At the r²SCAN level, the Mg-doped Σ27(115)[11̄0] STGB in fcc Cu (solute on the Cu site 1.4 Å away from the interface plane, boundary area of 1.00 nm² per solute atom) (remark: this method missed its lab check) shows a solute binding energy relative to a substitutional site in bulk Cu, negative if bound of -0.02 eV.
According to PBEsol, interfacial Os in the Cu(111)/Si₃N₄(0001) coincidence interface (beta polymorph of Si₃N₄) (area per solute 0.50 nm², supercell with 9:1 surface cells, rotation angle 0°, in-plane strains in Si₃N₄ of -0.3% and -0.3%) (remark: not checked against measurements; an idealized interface, with no sites tried inside the Si3N4) has a segregation energy at the most stable site, relative to a substitutional site in bulk Cu (negative = favorable segregation) of -0.39 eV.
At the RPBE level, antimony at the coincidence-lattice interface of copper (111) with the titanium-terminated (111) face of TiN (area per solute 0.66 nm², supercell with 4:3 surface cells, rotation angle 30°, in-plane strains in TiN of -2.4% and -2.4%) (remark: not checked against measurements; an idealized interface, with no sites tried inside the TiN) shows a segregation energy at the most stable site, relative to a substitutional site in bulk Cu (negative = favorable segregation) of -0.56 eV.